Simulation summary

bare amorphous HfO2, reaction Hf* + TiF4(g) → [1 Ti in Hf's place]* + HfF4(g) at a top Hf atom (originally bonded to 5 O), 1.19 nm² cell by ωB97M-V//r²SCAN+rVV10 (remark: not checked against measurements; one patch of a glass that a learned potential made) -> ΔE of the conversion reaction 0.67 eV